First-principles data

Calculations on 3R-WS2 in R3m (at 3 GPa) with PBE+D3(BJ) yield a dilatation ΔV/V of -4.630 %.
Calculations on BaSrTi2Se6 in P4/mmm (at 2 GPa) with DFT (PBE) yield a dilatation ΔV/V of -3.035 %.